Computed values

formula; space group; system; theory; remark; result
AuCoAs2; P-3m1; -; PBE; -; "DOS within ~0.2 eV of EF 0.712 states/eV per atom; mean Fermi speed 4.018 10⁵ m/s"
wurtzite GaAs; P63mc; +0.75% uniaxial strain along [0001]; MACE-MPA-0+D3(BJ) (machine-learned potential); -; "strain energy per atom 0.568 meV per atom; uniaxial tensile stress (negative in compression) 1.049 GPa"
GeSiO4; P6_3mc; -; LDA+U; doubtful; hole conductivity effective mass (directional harmonic mean) 1.711 m0
ZrTiS2Se2; P3m1; -; HSE06; doubtful: the step to a band edge, which was taken from another method's bands, may not hold here; theoretical bandgap 0.5 eV
Ge7C; Cm; -; GFN1-xTB (tight binding); without LO-TO splitting; highest phonon wavenumber at q = 0 (without LO–TO splitting) 464 cm^-1
S3MoO12; R-3; -; PBE; -; "mass density 3.826 g/cm^3; average nearest-neighbor distance ⟨dNN⟩ 1.598 Å; lattice parameter along the a axis 10.19 Å; lattice parameter c 5.566 Å; mean S-site bond distance (CN = 6) 1.779 Å"
AlGaO3; R3c; -1% (11-20) biaxial strain; PBEsol; -; "lowest optical phonon frequency at Γ (imaginary shown as negative) 192.8 cm^-1; average high-frequency dielectric constant 3.779; isotropically averaged refractive index n(λ → ∞) 1.944"
SrZrCO; P3m1; -; MACE-MPA-0 (machine-learned potential); -; "isotropic shear modulus μ (Hill approximation) 23.40 GPa; Young's modulus (Voigt–Reuss–Hill average) 64.82 GPa; elastic stiffness coefficient c11 127.5 GPa; elastic stiffness coefficient c12 72.21 GPa; elastic stiffness coefficient c13 73.37 GPa; elastic stiffness coefficient c33 154.6 GPa"